Calculated properties

DFT (PBE) predicts that α-gallium(III) arsenate (P3_121) ((11-20) in-plane biaxial strain of +3%, no out-of-plane cell relaxation) has a strain energy of 6.086 meV atom⁻¹ and a mean biaxial stress (tension positive) of 2.446 GPa.
r²SCAN+D3(BJ) gives NiAs-type magnesium selenide (P6_3/mmc) a volume of 20 Å³ per atom.
HSEsol gives TiSiC2 (R3m) a calculated bandgap of 2.0 eV.
DFT (PBE) gives YSc3In3N7 (I4mm) (+5.4% shear strain between [110] and [001]) a strain energy of 14.68 meV atom⁻¹ and a shear stress component of 6.877 GPa.